DFT results

ZrW in R-3m was studied in PET-OMat, harmonic, on a structure that the potential relaxed and DFT didn't, where its wavenumber of the lowest-lying q = 0 optical phonon computed with an ML potential (negative for an unstable mode) equals -36 cm⁻¹, its highest Γ-point phonon frequency without LO-TO splitting (machine-learning potential) equals 264 cm⁻¹, its lowest cell-doubling zone-boundary phonon frequency (MLIP, imaginary modes shown as negative) equals -36 cm⁻¹, its frequency of the most unstable phonon mode with a machine-learned interatomic potential (negative, or 0 if all modes are stable) equals -36 cm⁻¹ and its highest phonon frequency from a machine-learned interatomic potential equals 264 cm⁻¹.